Calculated properties

## a-SiO$_{2}$ on a-InGaZnO$_{4}$, Zn atom (bonded to 4 O at 1.96 to 2.08 Å; 4.4 Å from the defect's centre; 4.1 Å into the amorphous InGaZnO4 from the interface) at a Ga vacancy with added H (charge +1; spin moment 1 μB; 2.8 Å into the amorphous InGaZnO4 from the interface) in a stack
HSE06 hybrid DFT results
remark: one small model of the interface; includes a wider rearrangement of the stack
IAO partial charge on Zn in the ground state: 1.52 e

## a-Al$_{2}$O$_{3}$ on a-In$_{3}$GaZn$_{2}$O$_{8}$, Zn atom (bonded to 4 O at 1.92 to 2.02 Å; 2.5 Å from the defect's centre; 0.4 Å into the amorphous In3GaZn2O8 from the interface) at an O vacancy with added NH (charge +3; spin moment 1 μB; 1.0 Å into the amorphous In3GaZn2O8 from the interface) in a stack
HSE06 hybrid DFT results
remark: one small model of the interface; includes a wider rearrangement of the stack; atoms move off their sites
IAO partial charge on Zn in the ground state: 1.56 e

## a-Al$_{2}$O$_{3}$ on a-InGaZn$_{4}$O$_{7}$, Zn atom (bonded to 4 O at 1.89 to 2.07 Å and 1 Zn at 2.70 Å; 3.2 Å from the defect's centre; 4.4 Å into the amorphous InGaZn4O7 from the interface) at C on O's site with added H (charge +3; 1.8 Å into the amorphous InGaZn4O7 from the interface) in a stack
HSE06 hybrid DFT results
remark: one small model of the interface; includes a wider rearrangement of the stack; a lower structure may be missing
IAO partial charge on Zn in the ground state: 1.50 e

## a-HfO$_{2}$ on a-InGaZn$_{4}$O$_{7}$, Zn atom (bonded to 4 O at 1.93 to 2.13 Å; 6.9 Å into the amorphous InGaZn4O7 from the interface) in a stack
HSE06 hybrid DFT results
remark: one small model of the interface
IAO partial charge on Zn in the ground state: 1.48 e